First-principles data

Crystal & Space group & Case & Theory & Remark & Result \\
\hline
NaAgCuF4 & Pc & - & DFT-LDA & doubtful & directionally averaged hole effective mass (harmonic mean) 5.023 m0 \\
trigonal AlBN₂ & P3m1, #156 & -3% uniaxial deformation along [11-20] & PBEsol+D3(BJ) & - & directionally averaged hole effective mass (harmonic mean) 0.867 m0; ΔE vs. the undeformed cell 9.284 meV per atom; uniaxial tensile stress (negative in compression) -12.48 GPa \\